Computed values

r2SCAN+rVV10 run on Pd3SnH (Pm-3m) finished: net magnetic moment = 0.0 μB per atom
r²SCAN run on titanium nitride Ti7N8 (Fm-3m), He_i finished: binding energy of one added He atom = -1.10 eV, volume that one added He atom takes up = 2.1 Å³, change of the cell's net moment with one He atom added = 0.00 μB
VASP (PBEsol) run on 10^17.25 cm⁻³ Be-doped GaP from growth at 850 °C and anion share 0.2 (remark: an upper limit) finished: log10 of the compensating charge per cm³ = 12
RPBE run on titanium molybdenum sulfide Ti2Mo5S13 (P63/m), (0001) facet (remark: on the Ti side of (0001), nearest to Ti) finished: barrier to splitting gaseous H2 in RPBE = 0.71 eV, barrier to splitting adsorbed H2 in RPBE = 0.92 eV, transition-state energy for splitting H2 in RPBE = 0.71 eV, energy of H2's fragments side by side in RPBE = 0.66 eV
PBE run on LiO (Fm-3m), (100) surface finished: work function = 6.5 eV
r²SCAN run on niobium beryllium arsenide Nb4BeAs (P4/mcc), (100) facet, alternate slab termination finished: surface energy = 2.2 J/m²
VASP (PBEsol with hybrid band edges) run on 10^16.7 cm⁻³ As-doped ZnTe from growth at 700 °C and anion share 0.6 finished: log10 of the holes per cm³ = 16.72, acceptor level = 0.0495 eV, supersaturation = -0.579 eV
r2SCAN+rVV10 run on yttrium iron antimonide Y6FeSb2 (Pmm2) finished: formation energy = -0.6 eV per atom
DD-r2SCANH with spin-orbit coupling run on PoOI2 (P21/m) finished: excess of the least direct gap over the band gap by DD-r2SCANH = 0.52 eV
r2SCAN+rVV10 run on hafnium zirconium selenide HfZrSe (P4/nmm) (remark: the magnetic order is undecided) finished: net magnetic moment = 0.0 μB per atom
r²SCAN run on Ba3CaTb8Pd4O20 (I4) finished: formation energy = -3.0 eV per atom
r²SCAN run on Tb-Th-Al compound TbThAl6 (P-6m2) (remark: 4f moments left out) finished: net magnetic moment = 0.0 μB per atom
VASP (RPBE) run on Cu3Pt/Re(0001) slab strained by −0.2% and held at 190 °C finished: lowest exchange energy with the second layer = 0.80 eV, M-CO stretch of atop CO = 466 cm⁻¹, C-O stretch of atop CO = 2050 cm⁻¹
r²SCAN run on LuAP (R-3) finished: net magnetic moment = 0.0 μB per atom
r²SCAN run on strontium tin sulfide Sr3SnS (R-3c) finished: net magnetic moment = 0.0 μB per atom
RPBE run on Rh3Ru/Ru(0001) at −1.2% strain finished: d-band centre = -1.94 eV, lowest exchange energy with the second layer = 0.43 eV